HSE06 on r²SCAN geometries predicts that an O atom (bonded to 3 In; 2.87 Å from the defect) at an O vacancy holding one H (charge +1; as H on metal; the missing O was bonded to 1 In, 1 Ga and 2 Zn; nearest metals Ga at 1.9 Å, Zn at 2.4 Å, Zn at 2.5 Å, In at 2.8 Å and Ga at 3.3 Å) in InGaZnO4 quenched into the amorphous state at 270 K ps⁻¹ (remark: such values missed their lab check; a learned potential made the glass) has a quadrupole coupling C_Q of ¹⁷O of 4.00 MHz.

RPBE//r²SCAN+rVV10 gives the reaction O-H* + SiH(NMe2)3 → O-SiH(NMe2)2* + HNMe2 (first ligand exchange) on hydroxylated (-111) surface of monoclinic ZrO2, bearing 4.5 bridging OH groups per square nanometre (A = 1.33 nm² per surface cell) (remark: not checked against measurements) a reaction energy (from the separated reactants to the separated products) of 0.38 eV, a reaction energy (from the separated reactants to the separated products, at the best site found) of -0.42 eV, a reaction energy (from the separated reactants to the adsorbed products, before desorption) of 0.76 eV and a desorption energy of the gaseous product of -0.38 eV.